BaGeF4 (P4/mmm, no. 123) by GGA-PBEsol -> average volume per atom 16 Å³/atom
NaLi2VO4 (I-42m, no. 121) by r2SCAN meta-GGA -> average volume per atom 11 Å³/atom
Mg2Sc6CO (Fm-3m) by SevenNet-0 (machine-learned potential) -> formation enthalpy -0.9 eV per atom
KBaV2O6 (Fm-3m, no. 225), on the lattice of KBaTa2O6 by GAM -> magnetic moment per atom 0.1 μ_B/atom
AlSe (R-3m, no. 166) by evGW0@PBEsol -> calculated Eg^dir 3.390 eV
3R-TaS2 (R3m), -1% biaxial strain in the (0001) plane by HSEsol -> calculated band gap 0.0 eV
wolframite-type NiMoO4 (P2/c), -3% biaxial strain in the (001) plane by TASK (remark: not the ground state) -> magnetic moment per atom 0.3 μ_B/atom
NbMnRuIr (F-43m, no. 216), -0.5% biaxial strain in the (111) plane by PET-OMat-S (machine-learned potential) -> E(ε) − E(0) 1.045 meV per atom, mean in-plane stress (negative in compression) -2.227 GPa
LaFBrI (R3m, no. 160) by SevenNet-l3i5+D3(BJ) (machine-learned potential) -> polycrystalline shear modulus in the Voigt-Reuss-Hill approximation 10.27 GPa, Young's modulus (Voigt–Reuss–Hill average) 26.90 GPa, c11 75.08 GPa, c12 33.13 GPa, c13 5.96 GPa, c33 22.05 GPa
AgSnGaF6 (P312) by GGA-PBEsol -> minimum optical phonon frequency ω_min at the Γ point (imaginary modes negative) -32.95 cm-1, mean high-frequency relative permittivity 3.158, isotropically averaged refractive index n(λ → ∞) 1.777, linear birefringence (e-ray index minus o-ray index) -0.019
LaNbS4 (I4_1/a, no. 88) by TM -> average volume per atom 25 Å³/atom
Hg3SSe2 (P3m1, no. 156), on the lattice of Cd3SSe2 by revM11 -> calculated Eg^dir 4.057 eV
Ta6Te3S (Amm2) by r2SCAN+D3(BJ) -> formation enthalpy -0.4 eV per atom
MgScHf (P3m1, no. 156) by r2SCAN meta-GGA -> crystallographic density Dx 5.904 g/cm³, average nearest-neighbor distance ⟨dNN⟩ 3.124 angstrom, a 3.191 angstrom, unit-cell edge length c 7.905 angstrom, ⟨d⟩ from the Hf site to its 12 NNs 3.177 angstrom
SnZn3Se2Te2 (Amm2) by HSE06 hybrid DFT -> calculated band gap 1.2 eV
VHfTaC3 (P-3m1, no. 164) by r2SCAN meta-GGA -> a 3.142 angstrom, unit-cell edge length c 15.19 angstrom, crystallographic density Dx 11.42 g/cm³, average nearest-neighbor distance ⟨dNN⟩ 2.189 angstrom
Ta2NbB6 (P6/mmm, no. 191) by WC -> formation enthalpy -0.7 eV per atom
MgV3N (Pm-3m, no. 221) by SevenNet-0 (machine-learned potential) (remark: without LO-TO splitting) -> highest phonon wavenumber at q = 0 (without LO–TO splitting) 563 cm-1
K2PtSe2 (Immm, no. 71) by PET-OMAD-S (machine-learned potential) -> average volume per atom 26 Å³/atom
LiBaGaBi2 (I-4m2, no. 119), on the lattice of LiBaAlBi2 by GGA-PBEsol -> DOS within ~0.2 eV of EF 0.140 states/eV per atom
TiMoGe4 (Cmmm, no. 65) by HSE06 hybrid DFT (remark: doubtful: it includes the strain energy of another functional's geometry) -> formation enthalpy -0.2 eV per atom
SnZr2S3Se3 (P3m1) by optB88-vdW (remark: doubtful: it includes the strain energy of another functional's geometry) -> formation enthalpy -1.2 eV per atom
Zr4PdHg (P4/mmm, no. 123) by SevenNet-l3i5 (machine-learned potential) (remark: without LO-TO splitting) -> highest phonon wavenumber at q = 0 (without LO–TO splitting) 183 cm-1
CrMo3Ru2 (R-3m, no. 166), +2.4% biaxial strain in the (11-20) plane by HSE06 hybrid DFT (remark: without LO-TO splitting) -> highest phonon wavenumber at q = 0 (without LO–TO splitting) 377 cm-1
L12 HfPt3, -2.25% biaxial strain in the (001) plane, other dimensions held by r2SCAN+D3(BJ)-ATM+SOC -> calculated band gap 0.0 eV
MgRh5 (R32, no. 155), +1.2% biaxial strain in the (0001) plane by PET-OMat-S (machine-learned potential) (remark: without LO-TO splitting) -> highest phonon wavenumber at q = 0 (without LO–TO splitting) 304 cm-1
Au2N2C2SO (Pm, no. 6), +1% biaxial strain in the (001) plane by TPSSh -> calculated band gap 2.7 eV
Sc3NiAl5 (P-62m) by r2SCAN-L -> average volume per atom 17 Å³/atom
AgInSn2 (P4/mmm, no. 123), +6.75% shear strain between [100] and [001] by HSE06 hybrid DFT (remark: without LO-TO splitting) -> highest phonon wavenumber at q = 0 (without LO–TO splitting) 109 cm-1
Ba2SrCa (Imm2, no. 44) by r2SCAN meta-GGA -> average volume per atom 56 Å³/atom
AlGeTe3 (P-31m, no. 162) by HSE06 hybrid DFT -> calculated Eg^dir 1.775 eV
Ti4Cr4C3N (I4mm, no. 107) by rSCAN -> DOS within ~0.4 eV of EF 0.392 states/eV per atom